* elementary step CH3CH2NHCH3* + * → CH3CHNHCH3* + H* on Ru(10-15): optB88-vdW//rev-vdW-DF2 (remark: not checked against measurements) reaction energy for separately adsorbed reactants and products -0.39 eV
* diamond-cubic Ge (Fd-3m), S on Ge's site, neutral, 1e20 defects/cm³: r2SCAN + T-matrix and Boltzmann transport (remark: this method missed its lab check; rough, as its electronic state depends on the k-points; sensitive to a small gap between the defect's levels) suppression of the phonon thermal conductivity at 300 K 46 %, added lattice thermal resistivity Δ(1/κL) at 300 K 14 m K/kW
* bare TiN(100), reaction [C5H4N]* + RuCp2 → C5H5* + [C5H4N]Ru(C5H5)* (RuCp2 = bis(cyclopentadienyl)ruthenium) at a full inhibitor layer of pyridine (bound by pyridine → C5H4N* + ½ H2; 4.5 per nm²), 1.78 nm² cell, gas at 10 Pa: transition-state theory on rev-vdW-DF2//r2SCAN+rVV10 (remark: not checked against measurements; from a constrained structure, not a true saddle; the final products' energy is unknown; with estimated vibrations) lg(r_net / s⁻¹) per site, competing pathways excluded, T = 150 °C -67.1, lg(r_net / s⁻¹) per site, competing pathways excluded, T = 250 °C -54.2, lg(r_net / s⁻¹) per site, competing pathways excluded, T = 350 °C -45.5
* clean tungsten (110) surface, reaction HfCp(NMe2)3 → C11H22HfN3* + H* (by C-H scission; HfCp(NMe2)3 = (cyclopentadienyl)tris(dimethylamido)hafnium) at a full inhibitor layer of C6H6 (bound by C6H6 → C6H5* + ½ H2; 2.7 per nm²), surface cell area 1.48 nm², p = 10 Pa: transition-state theory on r2SCAN+rVV10 (remark: not checked against measurements; a product has no bond to the surface, and might desorb; assumes that the H is carried off; with estimated vibrations) lg(r_net / s⁻¹) per site, competing pathways excluded, T = 150 °C -13.9, lg(r_net / s⁻¹) per site, competing pathways excluded, T = 250 °C -12.6, lg(r_net / s⁻¹) per site, competing pathways excluded, T = 350 °C -11.7
* H_ad on Cp/Rh(211) with a Cp surface density of 2.2 nm⁻², slab cell with a surface area of 1.78 nm²: rev-vdW-DF2 net atoms-in-molecules (AIM) charge of the adsorbate -0.14 e, change in surface work function after adsorption 0.00 eV, harmonic ν_max of the adsorbate 1278 cm^-1
* SiH4(ads) on NiSi(111) with Ni/Si termination: optB88-vdW//rev-vdW-DF2 (remark: the same calculation in rev-vdW-DF2 missed its lab check on binding energies) Gibbs adsorption energy within the harmonic approximation at 200 °C and 10 Pa 0.63 eV, Gibbs adsorption energy within the harmonic approximation at 300 °C and 10 Pa 0.81 eV, Gibbs adsorption energy within the harmonic approximation at 400 °C and 10 Pa 0.99 eV
* Si at the Σ11 (113)[1-10] symmetric tilt grain boundary in fcc Ir, areal solute density 1.17 atoms/nm²: RPBE (remark: the same calculation in r2SCAN missed its lab check) impurity segregation energy at its preferred segregation site, relative to its preferred site in bulk iridium (negative if bound) -0.52 eV
* gaseous Mn(CO)2, name: dicarbonylmanganese: binary-encounter-Bethe (BEB) theory on Hartree-Fock orbitals with an ωB97M-V threshold (remark: not checked against measurements; Hartree-Fock's electronic state may differ from DFT's) total electron ionization cross section at 50 eV 8.20 Å², total electron ionization cross section at 70 eV 8.94 Å², total electron ionization cross section at 100 eV 9.04 Å², total electron ionization cross section at 200 eV 7.74 Å², total electron ionization cross section at 500 eV 4.89 Å², total electron ionization cross section at 1000 eV 3.07 Å²
* Si(100)-(2×1):Cl with one Cl on each dimer atom, etch step (*Si)2SiCl2 + Cl2(g) → (*Si)SiCl3 + *SiCl (Cl2 breaking the Si-Si back bond; once the site has reacted with 1 Cl2), 1.18 nm² slab cell: transition-state theory on r2SCAN+rVV10 (remark: this method missed its lab check on barriers; a lower path may exist; includes the strain of a crowded layer) log10 of the rate in s⁻¹ at which a free site reacts over the barrier with the gas at 1 Torr, 25 °C -5.4, log10 of the rate in s⁻¹ at which a free site reacts over the barrier with the gas at 1 Torr, 250 °C -2.1, log10 of the rate in s⁻¹ at which a free site reacts over the barrier with the gas at 1 Torr, 600 °C -0.2, log10 of the surface reaction rate constant in s⁻¹ at 25 °C, from the adsorbed state 1.1, log10 of the surface reaction rate constant in s⁻¹ at 250 °C, from the adsorbed state 5.6
* reaction CH2FCN(g) + e⁻ → CH2F(g) + CN⁺(g) + 2e⁻, parent molecule: fluoroacetonitrile: r2SCAN-D4//ωB97X-D3(BJ) 0 K thermochemical limit for the reaction 18.67 eV
* Si-doped tetragonal HfO2 (P42/nmc) with 9.38% of the cation sites substituted, zero pressure, one Hf29Si3O64 SQS: r2SCAN+rVV10 (remark: not checked against measurements; the tetragonal cell is distorted, and is tetragonal only on average) mean electronic dielectric constant 4.59
* bare CoSi2(111), ending in a Si-Co-Si trilayer, surface Si atom (bonded to 3 Co and 3 Si, and to 2 C of the adsorbate; 0.2 Å below the adsorbate-free surface's top heavy atom; one of 3 alike) beside intact adsorbed benzene, coverage 0.91 per nm²: RPBE ΔSCF on r2SCAN+rVV10 geometries (remark: its lab check passed, but had no case like this) Si 2p3/2 binding energy (referenced to the Fermi level, calibrated to one measured line) 99.60 eV, EB(Si 2p3/2) − EB(substrate Si 2p3/2) 0.11 eV
* V_O + SH near the interface of a-SiO2 on a-InGaZnO4 (model no. 2), 0.5 Å from interface 1 on the amorphous InGaZnO4 side: HISS (remark: one site in one model; shallow levels aren't counted; the passivant doesn't stay bonded at the defect) only stable charge state within the gap of amorphous InGaZnO4 1 e
* amorphous SiO2 with 4.1 OH/nm², triethylaluminium adsorbed on a full inhibitor layer of (dimethylamino)trimethylsilane (bound by SiMe3(NMe2) + H* → SiC3H9* + C2H7N; 2.8 per nm²), in-plane cell area 1.45 nm²: optB88-vdW//r2SCAN+rVV10 (remark: not checked against measurements; one patch of a glass that a learned potential made; the slab has a lower form) energy of molecular adsorption, with negative values meaning bound -0.87 eV
* hydroxylated monoclinic HfO2(-111) with terminal OH, bridging OH and H2O densities of 2.3, 2.3 and 2.3 nm⁻², respectively, etch step *Hf + *OH + HF(g) + HF(g) → *Hf-F + HF(g) + H2O(g) (HF turning OH into H2O, with a second HF as the proton's relay), 1.31 nm² slab cell: transition-state theory on HSE06-D3(BJ)//r2SCAN+rVV10 (remark: not checked against measurements; a barrierless path may exist; a higher saddle may lie on the way; a lower path may exist; the products lie above the transition state; the saddle covers only a later part of the step) log10 of the rate constant of crossing the barrier in s⁻¹ from the start of the path, 25 °C 11.8
* MoSi2, (320) surface plane, C11b structure, unreconstructed, vicinal to (110): PBEsol (remark: not checked against measurements) electron work function 4.45 eV